First-principles data

When a sheet of NbSSe is calculated with LDA (remark: doubtful: the average over energy may be far from the value at the Fermi level itself, and can even change the other way), the density of states within about 0.4 eV of the Fermi level is 0.689 states/eV per atom.

We ran r2SCAN+SOC on a neutral W-on-Mo antisite in W2Mo (P-3m1) (27-atom cell) and found that its density of states within about 0.4 eV of the Fermi level is 0.448 states/eV per atom.

We ran PBE on BaSrNb2O6 (Fm-3m, #225) (remark: doubtful) and found that its density of states within about 0.4 eV of the Fermi level is 0.277 states/eV per atom.

We ran rVV10 on antifluorite Ir2P and found that its density of states within about 0.4 eV of the Fermi level is 0.345 states/eV per atom.

We ran PBEsol on NbWCo4 (F-43m) and found that its density of states within about 0.4 eV of the Fermi level is 1.573 states/eV per atom, its spin polarisation near the Fermi level is -4.14 % and its largest spin moment on one atom is 0.167 μB.

We ran r2SCAN+rVV10 on a Pb_Bi center in Li2MgBi (P4/mmm, #123) (substitution level 1/8) (remark: doubtful) and found that its density of states within about 0.4 eV of the Fermi level is 0.257 states/eV per atom.

We ran PBE on Ta substituting for Zr in ZrNbF6 (Fm-3m) (1 in 4) (remark: doubtful) and found that its density of states within about 0.4 eV of the Fermi level is 0.823 states/eV per atom.

When a neutral Nb_W center in NbWSe4 (P-6m2, #187) (24-atom simulation cell) is calculated with rev-vdW-DF2 (remark: doubtful), the density of states within about 0.4 eV of the Fermi level is 0.524 states/eV per atom.

We ran r2SCAN+rVV10+SOC on a neutral v_V center in TiVGe2Si2 (F222, #22) (36-atom simulation cell) and found that its density of states within about 0.4 eV of the Fermi level is 0.380 states/eV per atom.

We ran PBEsol on TaGa2Ag (Fmmm, #69) and found that its density of states within about 0.4 eV of the Fermi level is 0.849 states/eV per atom.

We ran PBEsol on a neutral O_i center in beta-MoB (Cmcm, #63) (28-atom simulation cell) and found that its density of states within about 0.4 eV of the Fermi level is 0.408 states/eV per atom.

When SmAgCu4 (F-43m, #216) is calculated with optB88-vdW+U (remark: not the ground state; doubtful), the density of states within about 0.4 eV of the Fermi level is 1.026 states/eV per atom and the spin polarisation near the Fermi level is 55.43 %.

When a neutral Sc_Sb center in NaCl-type ScSb (32-atom simulation cell) is calculated with PBE, the density of states within about 0.4 eV of the Fermi level is 0.443 states/eV per atom.

We ran r2SCAN on Au2Ag7InSn2 (Amm2, #38) and found that its density of states within about 0.4 eV of the Fermi level is 0.270 states/eV per atom.

When an In_Ge center (site 4 of 5) in Ge5Si2C (P3m1, #156) (doped with 20% indium) is calculated with LDA, the density of states within about 0.4 eV of the Fermi level is 0.157 states/eV per atom.

When TaNbWCo9 (R3m, #160) is calculated with r2SCAN, the density of states within about 0.4 eV of the Fermi level is 0.828 states/eV per atom.

When a neutral Sn interstitial in Sn2CGe (P-4m2) (32-atom cell) is calculated with PBE, the density of states within about 0.4 eV of the Fermi level is 0.236 states/eV per atom.

We ran r2SCAN+rVV10 on V substituting for Zr in ZrTi3N4 (Pm-3m) (1 in 4) and found that its density of states within about 0.4 eV of the Fermi level is 0.425 states/eV per atom.

We ran LDA on C15 NbCo2 (Fd-3m, #227) and found that its density of states within about 0.4 eV of the Fermi level is 1.589 states/eV per atom.

When a Cd_Al center in Rh3Al (P63/mmc, #194) (substitution level 1/6) is calculated with r2SCAN, the density of states within about 0.4 eV of the Fermi level is 0.878 states/eV per atom.

When a B_C center in Ti5C2N3 (R-3m, #166) (doped with 16.7% boron) is calculated with PBE, the density of states within about 0.4 eV of the Fermi level is 0.317 states/eV per atom.

We ran r2SCAN on Co2NiSi6 (Immm) and found that its density of states within about 0.4 eV of the Fermi level is 0.220 states/eV per atom.

We ran PBEsol on a neutral N_i center in Pt3PdSi4 (Pm, #6) (32-atom simulation cell) and found that its density of states within about 0.4 eV of the Fermi level is 0.224 states/eV per atom.

We ran PBE on SnGe3 (P3m1) and found that its density of states within about 0.4 eV of the Fermi level is 0.117 states/eV per atom.